First-principles data

Q: What does r2SCAN meta-GGA give for C3Si4Sn3 (P1)?
A: The density of states N(E) averaged over approximately EF ± 0.4 eV is 0.181 states/eV per atom.

Q: What does DFT (PBEsol) give for a neutral Ti-on-Nb antisite (site 2 of 2) in TiNb (I4/mmm) (32-atom cell)?
A: The density of states N(E) averaged over approximately EF ± 0.4 eV is 1.615 states/eV per atom.

Q: What does HSE06 hybrid DFT give for C6HfNb7Si2 (P3m1)?
A: The density of states N(E) averaged over approximately EF ± 0.4 eV is 0.326 states/eV per atom.

Q: What does HSE06 hybrid DFT give for a neutral Rh-on-Pt antisite in Rh5Pt (P-62m) (36-atom cell)?
A: The density of states N(E) averaged over approximately EF ± 0.4 eV is 1.371 states/eV per atom.

Task: estimate the DFT (PBEsol) result for GePb3SiSn (Cm).
Answer: density of states N(E) averaged over approximately EF ± 0.4 eV 0.192 states/eV per atom and mixing energy relative to SnGe4Si and SnPb4Si in the Cm structure 22.16 meV atom⁻¹

Task: estimate the rMGGAC result for neutral iridium on the aluminum site (Ir_Al) in intermetallic TaIrAl (P-62m) (27-site supercell).
Answer: density of states N(E) averaged over approximately EF ± 0.4 eV 0.373 states/eV per atom

Task: estimate the BEEF-vdW result for L12 Pt3Sn (Pm-3m).
Answer: density of states N(E) averaged over approximately EF ± 0.4 eV 0.357 states/eV per atom

Q: What does DFT (PBEsol) give for Co12Ni3Pd (P-6m2)?
A: The density of states N(E) averaged over approximately EF ± 0.4 eV is 1.014 states/eV per atom, the spin polarization near the Fermi level is -55.59 %, the largest single-site spin moment (m_max) is 1.674 μB and the mixing energy relative to Co3Ni and Co3Pd in the P-6m2 structure is 0.171 meV atom⁻¹.

Q: What does HSE06 hybrid DFT give for neutral interstitial nickel (Ni_i) in intermetallic PdNiIn2Bi (P3m1) (30-site supercell)?
A: The density of states N(E) averaged over approximately EF ± 0.4 eV is 0.380 states/eV per atom.

Task: estimate the MS-B86bl result for a neutral vacancy on the zinc sublattice (V_Zn) (site 3 of 3) in intermetallic Cu6Zn6In (C2/m) (26-site supercell).
Answer: density of states N(E) averaged over approximately EF ± 0.4 eV 0.269 states/eV per atom

Q: What does r2SCAN meta-GGA give for neutral aluminum on the yttrium site (Al_Y) in intermetallic Y2NiAl8 (P4/mmm) (33-site supercell)?
A: The density of states N(E) averaged over approximately EF ± 0.4 eV is 0.317 states/eV per atom.

Q: What does DFT (PBEsol) give for a neutral interstitial oxygen atom (O_i) in CHf6N5 (P2/m) (24-site supercell)?
A: The density of states N(E) averaged over approximately EF ± 0.4 eV is 0.206 states/eV per atom.

Task: estimate the DFT (PBEsol) result for Co substituting for Ni in Pd7Ni (Fm-3m) (1 in 4).
Answer: density of states N(E) averaged over approximately EF ± 0.4 eV 1.565 states/eV per atom, spin polarization near the Fermi level -30.61 % and largest single-site spin moment (m_max) 2.228 μB

Task: estimate the r2SCAN+rVV10 result for intermetallic Y3NiZn2 (P2/m).
Answer: density of states N(E) averaged over approximately EF ± 0.4 eV 0.622 states/eV per atom

Q: What does HSE06 hybrid DFT give for neutral lanthanum on the iridium site (La_Ir) (site 3 of 3) in La2Ir4RhGe3 (lanthanum iridium rhodium germanide) (P-4m2) (30-site supercell)?
A: The density of states N(E) averaged over approximately EF ± 0.4 eV is 0.420 states/eV per atom.

Q: What does TASK give for intermetallic MnFe5Ni4 (P4/mmm)?
A: The density of states N(E) averaged over approximately EF ± 0.4 eV is 0.578 states/eV per atom, the spin polarization near the Fermi level is -57.77 % and the largest single-site spin moment (m_max) is 3.632 μB.

Q: What does DFT (PBEsol) give for a neutral interstitial helium atom (He_i) in intermetallic MnPd3 (P6_3/mmc) (24-site supercell)?
A: The density of states N(E) averaged over approximately EF ± 0.4 eV is 1.018 states/eV per atom, the spin polarization near the Fermi level is 15.48 %, the total magnetic moment per cell is 27.5 μB and the largest single-site spin moment (m_max) is 3.927 μB.

Q: What does r2SCAN meta-GGA give for Li substituting for Au in Sc4AuGa3 (P4/mmm) (1 in 4)?
A: The density of states N(E) averaged over approximately EF ± 0.4 eV is 0.563 states/eV per atom.

Task: estimate the rMS-RPBEl result for Zr5Ti3N8 (P4/mmm).
Answer: density of states N(E) averaged over approximately EF ± 0.4 eV 0.371 states/eV per atom

Task: estimate the OFR2 result for D019 Mg3Y.
Answer: density of states N(E) averaged over approximately EF ± 0.4 eV 0.756 states/eV per atom

Q: What does r2SCAN meta-GGA give for Ga substituting for Sn in Sr2Ni4SnAs3 (P-4m2) (1 in 4)?
A: The density of states N(E) averaged over approximately EF ± 0.4 eV is 0.611 states/eV per atom.

Q: What does WC give for a substitutional palladium dopant (Pd_Nb) in body-centered cubic niobium (substitution level 1/32)?
A: The density of states N(E) averaged over approximately EF ± 0.4 eV is 1.335 states/eV per atom.

Q: What does DFT (PBEsol) give for Ni5O8 (nickel oxide) (C2/m) (remark: not the ground state)?
A: The density of states N(E) averaged over approximately EF ± 0.4 eV is 0.518 states/eV per atom, the spin polarization near the Fermi level is -16.31 % and the largest single-site spin moment (m_max) is 0.971 μB.

Q: What does WC give for substitutional tantalum on the scandium site (Ta_Sc) (site 2 of 2) in intermetallic MgSc4In3 (Pmma) (substitution level 1/16)?
A: The density of states N(E) averaged over approximately EF ± 0.4 eV is 0.850 states/eV per atom.